DFT results

trigonal Zn3S2Se (space group P3m1), -3% biaxial strain in the (0001) plane by PET-MAD-S 1.6 (machine-learned potential) => energy relative to the unstrained cell 17.54 meV/atom, mean in-plane stress, positive in tension -4.713 GPa
tetragonal Pb2ZrNbO6 (space group P4/mmm), +3% uniaxial strain along [001], other dimensions held by PET-OMAD-S (machine-learned potential) => energy relative to the unstrained cell 11.17 meV/atom, uniaxial stress, positive in tension 8.205 GPa